When Nb3CoBi (P21/m) is calculated with r²SCAN, the mean distance from Bi to its 9 nearest neighbours is 3.007 Å.

We ran r²SCAN on BiTi$_4$Hf$_2$Sb (P$\bar{1}$) and found that its mean distance from Bi to its 9 nearest neighbours is 2.937 Å.